{"compound": "HBr-adsorbed anatase TiO2(101) (7.8 HBr/nm², initially bare)", "system": "simulation cell with a 1.16 nm² cross-section parallel to the surface", "method": "r²SCAN+rVV10", "remark": "a rebuilt layer, which a real surface needn't reach", "mean Bader charge before the modification (lifted surface O bonded to 2 H of the added atoms) [e]": -1.04, "mean Bader charge after the modification (lifted surface O bonded to 2 H of the added atoms) [e]": -1.20}
{"compound": "monolayer MoS2 with 8.6 O per nm² adsorbed", "system": "simulation cell with a 1.40 nm² cross-section parallel to the surface", "method": "r²SCAN+rVV10", "remark": "a rebuilt layer, which a real surface needn't reach", "mean Bader charge before the modification (lifted surface Mo bonded to 5 O of the added atoms) [e]": 1.33, "mean Bader charge after the modification (lifted surface Mo bonded to 5 O of the added atoms) [e]": 2.50}
{"compound": "HF adsorbed on clean Si(100)-p(2×2) with tilted dimers, 0.8 molecules nm⁻²", "system": "simulation cell with a 1.18 nm² cross-section parallel to the surface", "method": "r²SCAN+rVV10", "mean Bader charge before the modification (surface Si bonded to 1 F of the added atoms) [e]": 0.32, "mean Bader charge after the modification (surface Si bonded to 1 F of the added atoms) [e]": 0.87, "mean length of the intact back bonds to Si before the modification (surface Si bonded to 1 F of the added atoms) [Å]": 2.370, "mean length of the intact back bonds to Si after the modification (surface Si bonded to 1 F of the added atoms) [Å]": 2.375}
{"compound": "hydroxylated m-ZrO2 (-111) surface, bridging OH density 4.5 nm⁻², following replacement of 1.5 OH nm⁻² by F", "system": "simulation cell with a 1.33 nm² cross-section parallel to the surface", "method": "r²SCAN+rVV10", "mean Bader charge before the modification (surface Zr bonded to 1 F of the added atoms) [e]": 2.67, "mean Bader charge after the modification (surface Zr bonded to 1 F of the added atoms) [e]": 2.69, "mean length of the intact back bonds to O before the modification (surface Zr bonded to 1 F of the added atoms) [Å]": 2.177, "mean length of the intact back bonds to O after the modification (surface Zr bonded to 1 F of the added atoms) [Å]": 2.179}
{"compound": "rearranged configuration of F-bearing a-SiO2 after HF adsorption at 5.5 molecules/nm²", "system": "simulation cell with a 1.45 nm² cross-section parallel to the surface", "method": "r²SCAN+rVV10", "remark": "a rebuilt layer, which a real surface needn't reach; one patch of a glass that a learned potential made", "mean Bader charge before the modification (lifted surface Si bonded to 2 F of the added atoms) [e]": 3.37, "mean Bader charge after the modification (lifted surface Si bonded to 2 F of the added atoms) [e]": 3.39, "mean length of the intact back bonds to O before the modification (lifted surface Si bonded to 2 F of the added atoms) [Å]": 1.607, "mean length of the intact back bonds to O after the modification (lifted surface Si bonded to 2 F of the added atoms) [Å]": 1.589}
{"compound": "hydroxyl-covered (111) facet of bixbyite-structured In2O3 carrying 3.4 bridged OH groups per square nanometer, after taking up 3.4 HCl per square nanometer", "system": "simulation cell with a 1.78 nm² cross-section parallel to the surface", "method": "r²SCAN+rVV10", "remark": "a rebuilt layer, which a real surface needn't reach", "mean Bader charge before the modification (surface In bonded to 1 Cl of the added atoms) [e]": 1.93, "mean Bader charge after the modification (surface In bonded to 1 Cl of the added atoms) [e]": 1.93, "mean length of the intact back bonds to O before the modification (surface In bonded to 1 Cl of the added atoms) [Å]": 2.182, "mean length of the intact back bonds to O after the modification (surface In bonded to 1 Cl of the added atoms) [Å]": 2.189}
{"compound": "N/Cu(110) with 11.2 N atoms nm⁻² adsorbed on the originally clean surface", "system": "simulation cell with a 0.72 nm² cross-section parallel to the surface", "method": "r²SCAN+rVV10", "remark": "a rebuilt layer, which a real surface needn't reach", "mean Bader charge before the modification (lifted surface Cu bonded to 2 N of the added atoms) [e]": -0.01, "mean Bader charge after the modification (lifted surface Cu bonded to 2 N of the added atoms) [e]": 0.53, "mean length of the intact back bonds to Cu before the modification (lifted surface Cu bonded to 2 N of the added atoms) [Å]": 2.492, "mean length of the intact back bonds to Cu after the modification (lifted surface Cu bonded to 2 N of the added atoms) [Å]": 2.607}
{"compound": "(111)-oriented bixbyite-phase Y2O3 with HF adsorbed on its previously bare surface at an areal density of 9.3 nm⁻²", "system": "simulation cell with a 1.94 nm² cross-section parallel to the surface", "method": "r²SCAN+rVV10", "remark": "a rebuilt layer, which a real surface needn't reach", "mean Bader charge before the modification (surface O bonded to 1 H of the added atoms) [e]": -1.46, "mean Bader charge after the modification (surface O bonded to 1 H of the added atoms) [e]": -1.37, "mean length of the intact back bonds to Y before the modification (surface O bonded to 1 H of the added atoms) [Å]": 2.227, "mean length of the intact back bonds to Y after the modification (surface O bonded to 1 H of the added atoms) [Å]": 2.387}
{"compound": "hydroxylated rutile SnO2(110), with 4.7 terminal OH and 4.7 bridging OH per nm², after adsorbing 3.1 HF per nm²", "system": "simulation cell with a 1.29 nm² cross-section parallel to the surface", "method": "r²SCAN+rVV10", "remark": "sensitive to the slab's thickness", "mean Bader charge before the modification (surface O bonded to 1 H of the added atoms) [e]": -1.24, "mean Bader charge after the modification (surface O bonded to 1 H of the added atoms) [e]": -1.24}
{"compound": "Ge(111), with one H on each top Ge atom, after replacing 2.4 H per nm² by I", "system": "1.25 nm² cell", "method": "r²SCAN+rVV10", "mean Bader charge before the modification (surface Ge bonded to 1 I of the added atoms) [e]": 0.31, "mean Bader charge after the modification (surface Ge bonded to 1 I of the added atoms) [e]": 0.24, "mean length of the intact back bonds to Ge before the modification (surface Ge bonded to 1 I of the added atoms) [Å]": 2.438, "mean length of the intact back bonds to Ge after the modification (surface Ge bonded to 1 I of the added atoms) [Å]": 2.442}
{"compound": "initially bare Al(100), after adsorbing 25.1 F per nm²", "system": "1.27 nm² cell", "method": "r²SCAN+rVV10", "remark": "a rebuilt layer, which a real surface needn't reach", "mean Bader charge before the modification (lifted surface Al bonded to 6 F of the added atoms) [e]": 0.00, "mean Bader charge after the modification (lifted surface Al bonded to 6 F of the added atoms) [e]": 2.65, "mean length of the intact back bonds to Al before the modification (lifted surface Al bonded to 6 F of the added atoms) [Å]": 2.820, "mean length of the intact back bonds to Al after the modification (lifted surface Al bonded to 6 F of the added atoms) [Å]": 2.820}
{"compound": "HF-covered MgO(100) (8.5 HF/nm², initially bare)", "system": "simulation cell with a 1.41 nm² cross-section parallel to the surface", "method": "r²SCAN+rVV10", "remark": "a rebuilt layer, which a real surface needn't reach", "mean Bader charge before the modification (surface O bonded to 1 H of the added atoms) [e]": -1.74, "mean Bader charge after the modification (surface O bonded to 1 H of the added atoms) [e]": -1.48, "mean length of the intact back bonds to Mg before the modification (surface O bonded to 1 H of the added atoms) [Å]": 2.102, "mean length of the intact back bonds to Mg after the modification (surface O bonded to 1 H of the added atoms) [Å]": 2.090}